Simulation summary

NiSi2 (Fm-3m), CaF2-type, under uniaxial tensile stress along [100] by r²SCAN (remark: past the first instability in r2SCAN) => distance between the Si-Si neighbours that the load stretches most (at 70% tensile strain) 4.576 Å
Si (Fd-3m), ordered alloy with Se on 1 of 16 Si sites, charge-neutral Si15Se cell with R3m symmetry, under [111] uniaxial tensile stress, remaining stresses zero by r²SCAN (remark: the cell distorts with no load, and only one orientation of that was followed; a metastable form, as the cell has a lower one with no load) => distance between the Si-Si neighbours that the load stretches most (at 0% tensile strain) 2.370 Å, distance between the Si-Si neighbours that the load stretches most (at 1% tensile strain) 2.385 Å, distance between the Si-Si neighbours that the load stretches most (at 2.5% tensile strain) 2.409 Å, distance between the Si-Si neighbours that the load stretches most (at 5% tensile strain) 2.453 Å, distance between the Si-Si neighbours that the load stretches most (at 7.5% tensile strain) 2.501 Å, distance between the Si-Si neighbours that the load stretches most (at 10% tensile strain) 2.562 Å